Calculated properties

corundum (Al2O3), Al-site Hf complexed with Al-site Y, charge 0, spin 1/2, about C3 symmetry, nucleus: O with 2 Al at 1.83 to 1.85 Å, 1 Hf at 2.14 Å and 1 Y at 2.28 Å, 2.14 Å from the atom with the most spin, mean of 3 alike by DFT-HSE06 → a_iso(¹⁷O) -6.25 MHz, electron–nuclear dipolar coupling constant T for ¹⁷O (A∥ = A_iso + 2T) -3.97 MHz, ¹⁷O quadrupolar coupling constant CQ -3.33 MHz, electric field gradient asymmetry parameter 0.56, spin-up minus spin-down electron count in the atom's Voronoi cell 0.047 electrons, local s-channel spin population (PAW-sphere projection) 0.001 electrons